Simulation summary

Au5Cu4Al (No. 123), neutral antisite gold on the copper sublattice (Au_Cu) (next to 1 Al, 8 Au and 5 Cu), 40 atoms/cell | r2SCAN | D(E) averaged from about 0.4 eV below to about 0.4 eV above EF 0.274 states/eV per atom
TiVRuSn (1 1 0) (No. 216), 8.9 Å thick | MACE-MPA-0 (machine-learned potential) | surface energy per unit area 1.7 J m⁻²
Ti5Nb (0 1 0) (No. 38), 8.2 Å thick | PBEsol | D(E) averaged from about 0.2 eV below to about 0.2 eV above EF 1.625 states/eV per atom
Nb5Si3 (No. 69), gold-for-silicon substitution (Au_Si) (site 2 of 3), substitution level 1/12 | optB88-vdW | D(E) averaged from about 0.4 eV below to about 0.4 eV above EF 0.415 states/eV per atom
Sc4Ru2NiGa (No. 166) | r2SCAN | a 4.546 Å | c-axis length 22.33 Å
GeSi11 (No. 146), neutral interstitial hydrogen atom (H_i), 48 atoms/cell | HSE06 (remark: doubtful) | total magnetization of the cell 1 μB
ZnCN2 (1 1 0) (No. 122), 15.5 Å thick | EV93 | ionization potential 5.6 eV
ordered In0.25Ga0.75As (No. 221) | PBEsol | bulk modulus B 79 GPa